Crystal	Space group	Method	Remark	Magnetic moment per atom [μ_B/atom]
rhombohedral YInN2	R-3m, no. 166	r²SCAN+rVV10	-	0.00
orthorhombic Cu7O8	Immm, no. 71	DFT-r2SCAN	-	0.09
orthorhombic SrLaZnTl	Cmcm, no. 63	DFT-r2SCAN	the magnetic order is undecided	0.00
trigonal Au10Ga2Al33N35	P3m1, no. 156	DFT-r2SCAN	-	0.01